tetragonal WTi2Si2 (P4/mbm, tetragonal)
functional: r2SCAN
E_form: -0.70 eV atom⁻¹